| Compound | Symmetry | Case | Theory | Electron affinity [eV] |
|---|---|---|---|---|
| Cd3Zn2Se2Te3 (100) | Imm2, orthorhombic | 4.3 Å thick | r2SCAN meta-GGA | 3.42 |
| CdO | - | slab cut parallel to the (101) plane, ca. 10 Å thick, outermost cadmium exchanged for magnesium | DFT (PBEsol) | 4.36 |
| In5Cl3I2 (100) | C2/m, monoclinic | 12.7 Å thick | DFT (PBEsol) | 3.35 |
| KNaZnO2 (001) | C2/c, monoclinic | 4.4 Å thick | r2SCAN meta-GGA | 1.55 |